Calculated properties

r2SCAN+rVV10 gives La2SnBi in Cmcm an elastic constant (C44) of 14.7 GPa, an elastic constant (C55) of 64.4 GPa and an elastic constant (C66) of 21.8 GPa. r²SCAN gives LaAcH6 in R-3m a nearest neighbours (La–H) of 2.41 Å, a nearest neighbours (H–H) of 2.42 Å and a nearest neighbours (Ac–H) of 2.49 Å. r²SCAN gives Sc12Fe6Sn in Im-3 (remark: metallic, and in good metals electrons carry most of the heat) a bulk over shear modulus of 2.00, a longitudinal sound speed of 5.18 km/s, a transverse sound speed of 2.83 km/s, a mean sound speed of 3.16 km/s, a Debye temperature of 348 K and a minimum lattice thermal conductivity of 0.82 W/(m K). r²SCAN gives Nd2OsO5 in I4/m an electron effective mass of 0.95 electron masses.